PBE+D3(BJ) gives ordered Cs0.5Rb0.5O [#44] a hole mass (harmonic mean over directions) of 1.986 m_e and an energy of mixing from CsO and RbO in the Immm structure of 6.540 meV/atom.
r²SCAN+D3(BJ) predicts that a sheet of MoSTe [R3m] (1 layer) has a hole mass (harmonic mean over directions) of 4.529 m_e.